{"formula": "Ti2PSe2", "case": "two-dimensional crystal", "xc": "r2SCAN meta-GGA", "remark": "doubtful: it includes the strain energy of another functional's geometry", "formation energy from the elements [eV atom⁻¹]": -1.28}
{"formula": "Cu2HgSbS4", "sg": "No. 121", "xc": "PET-MAD-S 1.6 (machine-learned potential)", "formation energy from the elements [eV atom⁻¹]": -0.24}
{"formula": "Rb4CuAgP2", "sg": "Amm2", "case": "2 + 2 superlattice", "xc": "DFT (PBEsol)", "formation energy from the elements [eV atom⁻¹]": -0.29}
{"formula": "Zr3Pb", "sg": "No. 139", "xc": "RPA@r²SCAN", "formation energy from the elements [eV atom⁻¹]": -0.21}
{"formula": "α-AlAgO2", "xc": "HSE06 hybrid DFT", "formation energy from the elements [eV atom⁻¹]": -2.03}
{"formula": "Ga3Al3Rh4Ir2", "sg": "No. 47", "case": "1/1 superlattice", "xc": "r²SCAN+SOC", "remark": "doubtful: it includes the strain energy of another functional's geometry", "formation energy from the elements [eV atom⁻¹]": -0.87}
{"formula": "Ru2BiSb", "sg": "P21/c", "case": "2 + 2 superlattice", "xc": "DFT (PBEsol)", "formation energy from the elements [eV atom⁻¹]": 0.11}
{"formula": "Y2SrS4", "sg": "No. 10", "xc": "PET-MAD-S 1.6+D3(BJ) (machine-learned potential)", "formation energy from the elements [eV atom⁻¹]": -2.53}